[PET-MAD-S 1.6 (machine-learned potential)] Ca3Ag2Cu (Cmmm, #65) (remark: without LO-TO splitting): highest-frequency Γ mode without LO–TO splitting = 184 1/cm
[r2SCAN] BaCa3Se4 (P4/mmm), at 6 GPa (remark: without LO-TO splitting): highest-frequency Γ mode without LO–TO splitting = 265 1/cm
[r2SCAN] HgMg3Se3Te (P3m1, #156) (remark: without LO-TO splitting): highest-frequency Γ mode without LO–TO splitting = 293 1/cm
[r2SCAN] Cu2ZnO4 (I4_1/amd, #141) (remark: without LO-TO splitting): highest-frequency Γ mode without LO–TO splitting = 696 1/cm